Simulation summary

We ran DD-PBE0 on Cl_i defect in amorphous In-Ga-Zn oxide, cation ratio In:Ga:Zn = 1:3:2 (at a site where it rests at charge -1 as a chloride ion, with Cl bonded to Ga at 2.52 Å, Ga at 2.59 Å, Zn at 2.67 Å, Fermi level at the conduction band minimum, against ½Cl2) (remark: a learned potential made the glass; not checked against measurements; one site in one model) and found that its formation energy (charge -1) is -1.41 eV.

We ran PBEsol on rescaled r2SCAN geometries on a pair of hydrogen and nitrogen interstitials in copper dialuminide (CuAl2) (I4/mcm, no. 140) (theta-phase structure, 96 sites per supercell, 1.03 Å from each other, 2 bridging host atoms, aluminum coordination 3-fold at H and 3-fold at N) (remark: not checked against measurements) and found that its binding energy (positive if they attract) is -1.050 eV.

When the reaction SiCl3CH3* → SiCl2CH3* + Cl* on Si-terminated ZrSi2(021) (axes c < a < b) is calculated with r2SCAN+rVV10//rev-vdW-DF2 (remark: not checked against measurements), the reaction energy (each species adsorbed separately) is -1.64 eV.

When a gain peak (mostly the twist of CH2 bonded to C and N) in the infrared difference spectrum (after less before, reacting groups only, field normal to the surface, 20 cm-1 line width) of the step O-H* + Hf(NEtMe)4 → O-Hf(NEtMe)3* + HNEtMe on Ge(100)-(2×1):H,OH (one of each per dimer, OH at the same end of every dimer in a row) (1.3 nm² supercell) is calculated with r2SCAN+rVV10 (remark: the product may have lower forms), the harmonic wavenumber is 1332 cm-1.

We ran DFT (r2SCAN) on a Ga atom (bonded to 4 O; 3.54 Å from the defect) at an O vacancy holding one H (charge +1; as H on metal; the missing O was bonded to 3 Ga; nearest metals Ga at 1.7 Å, Ga at 1.8 Å, Ga at 2.2 Å, Ga at 3.5 Å and Ga at 3.5 Å) in amorphous Ga-Zn-O with Ga:Zn = 5:1 (remark: not checked against measurements; a learned potential made the glass; without the cell's charged background, about 0.2 eV higher per unit of positive charge; with the core hole its sign may differ) and found that its initial-state Ga 1s binding-energy shift (relative to its element's mean in the defect-free film) is -0.30 eV and its initial-state Ga 1s binding-energy shift (relative to the same atom without the defect) is -0.57 eV.

We ran HSE06 on r2SCAN+rVV10 geometries on polar orthorhombic (Pca21) HfO2 with La on 6.25% of the cation sites, Al on 6.25% of the cation sites and compensating vacancies on 3.12% of the O sites (stress-free, one quasi-random Hf28La2Al2O62 cell, lowest unconstrained path found for polarization reversal in 32 formula units) (remark: not checked against measurements; the polar phase is strongly distorted; the path passes a structure below both polar states) and found that its switching barrier is 12.0 meV per formula unit.

We ran r2SCAN+rVV10 + harmonic transition-state theory on rescaled r2SCAN geometries and vibrations on He migration by the interstitial mechanism in TaN (P-6m2) (in the slowest direction, within the (001) plane) (remark: not checked against measurements; most of the impurity would be trapped at vacancies, so a measured diffusivity would be lower) and found that its log10 of the diffusivity in m²/s (100 °C) is -40.7, its log10 of the diffusivity in m²/s (400 °C) is -24.9, its log10 of the diffusivity in m²/s (800 °C) is -17.6, its activation energy of diffusion (Arrhenius slope at 400 °C) is 2.62 eV and its log10 of the diffusion prefactor D0 in m²/s (400 °C) is -5.3.

We ran hybrid DFT (HSE06) on free-standing MoSi2N4 monolayer with Si at the Mo site (remark: the spin is unsure; may be a broken-symmetry spin state; such sites, shapes and spins missed their lab check) and found that its net spin moment (charge +1) is 1 μB and its net spin moment (charge 0) is 0.0 μB.

When the gas-phase electron-impact dissociative ionization Re(OH)3 + e⁻ → OH⁺ + Re(OH)2 + 2e⁻ is calculated with ωB97M-V//ωB97X-D3(BJ) (remark: not checked against measurements; includes a large, rough spin-orbit shift; a ground state's spin is unsure), the thermochemical threshold energy at 0 K is 16.95 eV.

We ran DFT (r2SCAN) on an O atom (bonded to 2 In and 2 Ga; 2.88 Å from the defect) at interstitial H (charge -1; as H on metal; nearest metals Ga at 1.6 Å, Ga at 2.0 Å, Ga at 2.8 Å, In at 3.2 Å and In at 3.2 Å) in amorphous In-Ga-O with In:Ga = 1:1 (remark: such values missed their lab check; a learned potential made the glass; usually not the lowest form at this charge) and found that its quadrupole coupling C_Q of ¹⁷O is 0.57 MHz and its field-gradient asymmetry η is 0.67.

When ZrSiTe (P4/nmm) (r2SCAN structure) is calculated with r2SCAN + Boltzmann transport with a constant mean free path (remark: this method missed its lab check; without dispersion, so weakly bound layers or chains may lie too far apart; so anisotropic that a polycrystal's value can lie far from the mean), the apparent carrier density from the size of the mean Hall coefficient at 295 K is 0.709 ×10²² cm⁻³ and the Hall mobility at 295 K per nm of mean free path is 3.02 cm²/(V s).

When the fcc Cu(111)/N-terminated rocksalt TiN(111)/fcc Cu(111) heterostructure with a TiN thickness of 15 atomic planes (bottom-to-top order, 13:9:13 commensurate interface supercell (surface cells per layer), max. strain 1%, layer-to-layer twist of close-packed rows 14°, then 14°, top and bottom electrodes aligned) is calculated with r2SCAN + Landauer transport (remark: this method missed its lab check on sharp joins of pure metals; an idealized interface), the specific resistance is 2.87 fΩ m², the mean electron reflection probability is 76.2 % and the Landauer conductance per area is 0.2655 ×10¹⁵ S/m².

When an isolated pair of neutral Sn and Re atoms (lowest electronic state found, the interaction energy over the bare nuclei's repulsion) is calculated with scalar-relativistic r2SCAN (remark: not checked against measurements; lacks spin-orbit coupling, which matters here), the screening function (1.1 Å apart) is 0.00378, the screening function (1.2 Å apart) is 0.00269, the screening function (1.3 Å apart) is 0.00192, the screening function (1.4 Å apart) is 0.00136, the screening function (1.5 Å apart) is 0.000955 and the screening function (1.6 Å apart) is 0.000655.

When the gas-phase dissociative ionization e⁻ + InCl2(StBu) → InCl(StBu)⁺ + Cl + 2 e⁻ is calculated with B2GP-PLYP-D3(BJ)//ωB97X-D3(BJ) (remark: not checked against measurements), the thermochemical threshold energy at 0 K is 10.78 eV.

When one F atom replacing one O atom in amorphous In-Ga-Zn oxide (In:Ga:Zn atomic ratio 3:1:2) is calculated with DFT (r2SCAN) (remark: a learned potential made the glass; not checked against measurements; some sites trap no further electrons; some of its traps are shallow in r2SCAN, and may ionise in a larger cell), the standard deviation over sites of the transition level (+1/-1) is 0.30 eV.

When a Zn atom (neighbours O at 1.92, 1.93 and 2.01 Å; H at 1.66 Å; nearest metal Zn at 2.93 Å; 1.66 Å from the defect) at interstitial H (charge -1; as H on metal; nearest metals Zn at 1.7 Å, Zn at 1.7 Å, Ga at 2.8 Å, Zn at 3.4 Å and Ga at 3.5 Å) in am-InGaZnO4 is calculated with HSE06 on r2SCAN geometries (remark: such values missed their lab check; a learned potential made the glass; usually not the lowest form at this charge; includes a lasting rearrangement of the glass), the quadrupole coupling C_Q of ⁶⁷Zn is 10.7 MHz and the field-gradient asymmetry η is 0.69.